{"compound": "CoSn2V3(PO4)6", "space_group": "P1", "method": "r2SCAN+U shifted to the HSE06 gap", "refractive index at 589 nm (at 21° from a)": 1.99, "refractive index at 589 nm (nearly perpendicular to the ac plane)": 2.04, "refractive index at 589 nm (at 20° from c)": 2.13}
{"compound": "Ba3ErSb3", "space_group": "C2/c", "method": "r2SCAN+rVV10 shifted to the HSE06 gap", "refractive index at 589 nm (at 10° from a)": 3.61, "refractive index at 589 nm (along b)": 3.87, "refractive index at 589 nm (at 19° from c)": 3.84}
{"compound": "rhombohedral Ba2PCl", "space_group": "R-3m, No. 166", "method": "r2SCAN+rVV10 shifted to the HSE06 gap", "refractive index at 589 nm (across c)": 2.67, "refractive index at 589 nm (along c)": 2.65}
{"compound": "monoclinic Li2Ag3OsO6", "space_group": "C2/m, No. 12", "method": "r2SCAN shifted to the HSE06 gap", "refractive index at 589 nm (perpendicular to the ab plane)": 2.08, "refractive index at 589 nm (along b)": 2.79, "refractive index at 589 nm (along a)": 2.85}
{"compound": "monoclinic Cr2P4O13", "space_group": "P2_1/c, No. 14", "method": "r2SCAN+U shifted to the HSE06 gap", "refractive index at 589 nm (nearly perpendicular to the ab plane)": 1.68, "refractive index at 589 nm (at 4° from a)": 1.71, "refractive index at 589 nm (along b)": 1.72}
{"compound": "triclinic KMnSe2", "space_group": "P-1, No. 2", "method": "r2SCAN+rVV10 shifted to the HSE06 gap", "refractive index at 589 nm (at 39° from b)": 2.00, "refractive index at 589 nm (at 50° from c)": 2.73, "refractive index at 589 nm (at 17° from a)": 2.90}
{"compound": "trigonal RbInHfF6", "space_group": "P-31c, No. 163", "method": "r2SCAN shifted to the HSE06 gap", "refractive index at 589 nm (across c)": 1.64, "refractive index at 589 nm (along c)": 1.88}
{"compound": "Y2SnF8", "space_group": "C2/m", "method": "r2SCAN shifted to the HSE06 gap", "refractive index at 589 nm (at 41° from a)": 1.72, "refractive index at 589 nm (at 21° from c)": 1.73, "refractive index at 589 nm (along b)": 1.75}
{"compound": "monoclinic PtTiS4", "space_group": "P2/m, No. 10", "method": "r2SCAN+rVV10 shifted to the HSE06 gap", "refractive index at 589 nm (along b)": 2.50, "refractive index at 589 nm (at 42° from c)": 3.59, "refractive index at 589 nm (at 41° from a)": 3.74}
{"compound": "orthorhombic CsUTaO6", "space_group": "Imma, No. 74", "method": "r2SCAN shifted to the HSE06 gap", "refractive index at 589 nm (along a)": 2.08, "refractive index at 589 nm (along b)": 2.06, "refractive index at 589 nm (along c)": 2.06}
{"compound": "tetragonal Na5CuO2Se", "space_group": "P4/mmm, No. 123", "method": "r2SCAN shifted to the HSE06 gap", "refractive index at 589 nm (across c)": 1.86, "refractive index at 589 nm (along c)": 1.87}
{"compound": "monoclinic Lu2Ti2O7", "space_group": "P2_1, No. 4", "method": "r2SCAN shifted to the HSE06 gap", "refractive index at 589 nm (along c)": 2.19, "refractive index at 589 nm (perpendicular to the bc plane)": 2.22, "refractive index at 589 nm (along b)": 2.26}
{"compound": "ZnICl", "space_group": "Cmmm", "method": "r2SCAN+rVV10 shifted to the HSE06 gap", "refractive index at 589 nm (along a)": 1.83, "refractive index at 589 nm (along b)": 1.97, "refractive index at 589 nm (along c)": 2.07}
{"compound": "CuTa2O6", "space_group": "Imm2", "method": "r2SCAN shifted to the HSE06 gap", "refractive index at 589 nm (along a)": 2.23, "refractive index at 589 nm (along b)": 2.32, "refractive index at 589 nm (along c)": 2.07}
{"compound": "tetragonal LiAg2VS4", "space_group": "I-42m, No. 121", "method": "r2SCAN shifted to the HSE06 gap", "refractive index at 589 nm (across c)": 3.62, "refractive index at 589 nm (along c)": 4.34}
{"compound": "Cs2RaAm2O7", "space_group": "I4/mmm", "method": "r2SCAN shifted to the HSE06 gap", "refractive index at 589 nm (across c)": 2.22, "refractive index at 589 nm (along c)": 2.27}
{"compound": "monoclinic Tl3Nd2YTe6", "space_group": "C2/m, No. 12", "method": "r2SCAN+rVV10 shifted to the HSE06 gap", "refractive index at 589 nm (along b)": 3.52, "refractive index at 589 nm (along a)": 3.52, "refractive index at 589 nm (perpendicular to the ab plane)": 3.55}
{"compound": "triclinic C12H16Cl2N4O5", "space_group": "P-1, No. 2", "method": "r2SCAN+rVV10 shifted to the HSE06 gap", "refractive index at 589 nm (at 39° from a)": 1.53, "refractive index at 589 nm (at 40° from c)": 1.92, "refractive index at 589 nm (at 50° from c)": 2.01}
{"compound": "wurtzite-stannite Cu2MgSiSe4", "method": "r2SCAN shifted to the HSE06 gap", "refractive index at 589 nm (along a)": 2.76, "refractive index at 589 nm (along b)": 2.82, "refractive index at 589 nm (along c)": 2.82}
{"compound": "orthorhombic Gd2(CN2)NI", "space_group": "Cmmm, No. 65", "method": "r2SCAN shifted to the HSE06 gap", "refractive index at 589 nm (along a)": 2.39, "refractive index at 589 nm (along b)": 2.53, "refractive index at 589 nm (along c)": 2.37}
{"compound": "trigonal La6Al2SiSe14", "space_group": "P3, No. 143", "method": "r2SCAN+rVV10 shifted to the HSE06 gap", "refractive index at 589 nm (across c)": 2.91, "refractive index at 589 nm (along c)": 2.86}
{"compound": "monoclinic Ag3ZnF8", "space_group": "Cm, No. 8", "method": "r2SCAN shifted to the HSE06 gap", "refractive index at 589 nm (along a)": 1.77, "refractive index at 589 nm (perpendicular to the ab plane)": 2.99, "refractive index at 589 nm (along b)": 3.43}
{"compound": "orthorhombic RbNaTiS3", "space_group": "Cmcm, No. 63", "method": "r2SCAN+rVV10 shifted to the HSE06 gap", "refractive index at 589 nm (along a)": 2.33, "refractive index at 589 nm (along b)": 2.37, "refractive index at 589 nm (along c)": 2.73}
{"compound": "orthorhombic Rb2ZnO2", "space_group": "Ibam, No. 72", "method": "r2SCAN shifted to the HSE06 gap", "refractive index at 589 nm (along a)": 1.80, "refractive index at 589 nm (along b)": 1.78, "refractive index at 589 nm (along c)": 1.84}
{"compound": "orthorhombic PaBr3Cl", "space_group": "Cmcm, No. 63", "method": "r2SCAN+rVV10 shifted to the HSE06 gap", "refractive index at 589 nm (along a)": 1.98, "refractive index at 589 nm (along b)": 1.79, "refractive index at 589 nm (along c)": 1.86}
{"compound": "trigonal CsDySnI6", "space_group": "P312, No. 149", "method": "r2SCAN+rVV10 shifted to the HSE06 gap", "refractive index at 589 nm (across c)": 2.22, "refractive index at 589 nm (along c)": 2.13}
{"compound": "trigonal ThSnCl6", "space_group": "P-31c, No. 163", "method": "r2SCAN+rVV10 shifted to the HSE06 gap", "refractive index at 589 nm (across c)": 2.00, "refractive index at 589 nm (along c)": 2.03}
{"compound": "tetragonal ordered K0.25Na0.75H", "space_group": "I4/mmm, No. 139", "method": "r2SCAN shifted to the HSE06 gap", "refractive index at 589 nm (across c)": 1.70, "refractive index at 589 nm (along c)": 1.68}
{"compound": "monoclinic PbBr3", "space_group": "C2/m, No. 12", "method": "r2SCAN+rVV10 shifted to the HSE06 gap", "refractive index at 589 nm (at 58° from c)": 2.09, "refractive index at 589 nm (along b)": 2.21, "refractive index at 589 nm (at 32° from a)": 3.42}
{"compound": "orthorhombic InTaO4", "space_group": "Pbcn, No. 60", "method": "r2SCAN shifted to the HSE06 gap", "refractive index at 589 nm (along a)": 2.18, "refractive index at 589 nm (along b)": 2.17, "refractive index at 589 nm (along c)": 2.16}
{"compound": "orthorhombic RbSCN", "space_group": "Pnma, No. 62", "method": "r2SCAN+rVV10 shifted to the HSE06 gap", "refractive index at 589 nm (along a)": 1.72, "refractive index at 589 nm (along b)": 1.50, "refractive index at 589 nm (along c)": 1.79}
{"compound": "monoclinic Na2CuCoF6", "space_group": "P2_1/c, No. 14", "method": "r2SCAN+U shifted to the HSE06 gap", "refractive index at 589 nm (along b)": 1.49, "refractive index at 589 nm (at 19° from a)": 1.50, "refractive index at 589 nm (at 16° from c)": 1.53}